Computed values

According to HSE06-D3(BJ)//r2SCAN+rVV10, the reaction Si-O-H* + ZrCl4 → Si-O-ZrCl3* + HCl (next cycle's ligand exchange; following O-H* + SiCl4 → O-SiCl3* + HCl and then O-SiCl3* + H2O → O-SiCl2(OH)* + HCl and then O-SiCl2(OH)* + H2O → O-SiCl(OH)2* + HCl and then O-SiCl(OH)2* + H2O → O-Si(OH)3* + HCl; the grafted Si is bonded to one O of the surface) on (101)-oriented alpha-cristobalite SiO₂ with a silanol number of 4.9 OH/nm2 (all single silanols) (simulation cell of area 1.63 nm²) (remark: r2SCAN+rVV10 missed its lab check on barriers) has an activation barrier (from the adsorbed state) of 0.89 eV, a transition-state energy (relative to the separated reactants) of -0.61 eV, a reverse barrier (from the adsorbed products) of 0.33 eV and an overall barrier (largest rise from any state to a later one, desorption included) of 0.89 eV.